At the CCSD(T)//ωB97X-D3(BJ) level, the loss of CH from HC3N to give NCC in the gas phase (parent molecule: cyanoacetylene) (remark: not checked against measurements) shows a ΔE_diss(0 K) of 9.15 eV.
At the ωB97M-V//ωB97X-D3(BJ) level, the gas-phase dissociation CoCl2(NMe3) → CoCl(NMe3) + Cl (remark: not checked against measurements) shows a ΔE_diss(0 K) of 3.77 eV.
At the B2GP-PLYP-D3(BJ)//ωB97X-D3(BJ) level, gas-phase SiHCl2Br fragmenting into SiHCl2 and atomic bromine (remark: not checked against measurements) shows a ΔE_diss(0 K) of 3.92 eV.
At the r2SCAN-D4//ωB97X-D3(BJ) level, the gas-phase dissociation TaF5(NMe3) → TaF5 + NMe3 (remark: not checked against measurements) shows a ΔE_diss(0 K) of 1.38 eV.
At the CCSD(T)//ωB97X-D3(BJ) level, the gas-phase dissociation MnMe(CO)2 → MnMe(CO) + CO (remark: not checked against measurements; spin-contaminated; a structure keeps a stray imaginary mode) shows a ΔE_diss(0 K) of 0.57 eV.
At the B2GP-PLYP-D3(BJ)//ωB97X-D3(BJ) level, the gas-phase dissociation MgCl(NEt2) → Mg(NEt2) + Cl (remark: not checked against measurements) shows a ΔE_diss(0 K) of 4.87 eV.
According to CCSD(T)//ωB97X-D3(BJ), the gas-phase dissociation SbFCl2 → SbCl2 + F (remark: not checked against measurements) has a ΔE_diss(0 K) of 4.69 eV.
According to ωB97M-V//ωB97X-D3(BJ), the gas-phase dissociation GeCl2(NMe2) → GeCl2 + NMe2 (remark: not checked against measurements) has a ΔE_diss(0 K) of 1.15 eV.
According to r2SCAN-D4//ωB97X-D3(BJ), gas-phase SFCl fragmenting into SCl and atomic fluorine (remark: not checked against measurements) has a ΔE_diss(0 K) of 3.50 eV.
At the PBE0-D3(BJ)//ωB97X-D3(BJ) level, gas-phase GeOCl2 fragmenting into GeCl2 and atomic oxygen (remark: not checked against measurements) shows a ΔE_diss(0 K) of 3.19 eV.
According to B2GP-PLYP-D3(BJ)//ωB97X-D3(BJ), gas-phase PF2Br fragmenting into PF2 and atomic bromine (remark: not checked against measurements) has a ΔE_diss(0 K) of 2.88 eV.
At the ωB97M-V//ωB97X-D3(BJ) level, the fragmentation of CrH into chromium and hydrogen atoms in the vapor phase (remark: not checked against measurements) shows a ΔE_diss(0 K) of 2.26 eV.
At the B2GP-PLYP-D3(BJ)//ωB97X-D3(BJ) level, the gas-phase dissociation PCl2(SMe) → PCl(SMe) + Cl (remark: not checked against measurements) shows a ΔE_diss(0 K) of 3.23 eV.
According to r2SCAN-D4//ωB97X-D3(BJ), gas-phase WCl2Br3 fragmenting into WClBr3 and atomic chlorine (remark: not checked against measurements) has a ΔE_diss(0 K) of 2.84 eV.
According to PBE0-D3(BJ)//ωB97X-D3(BJ), the gas-phase dissociation BMe2(OH) → BMe(OH) + CH3 (remark: not checked against measurements) has a ΔE_diss(0 K) of 4.28 eV.
According to CCSD(T)//ωB97X-D3(BJ), the gas-phase dissociation Rh(CO)2(NO) → Rh(CO)2 + NO (remark: not checked against measurements; some of this molecule's thresholds have a large triples correction) has a ΔE_diss(0 K) of 2.10 eV.